DFT results

Formula; Symmetry; Functional; Remark; Energy of mixing from Ca2MgSe3 and Sr2MgSe3 in the Immm structure [meV/atom]
Sr3CaMg2Se6; C2; AM05; doubtful: the cell and its end members may not have kept one structure; 4.613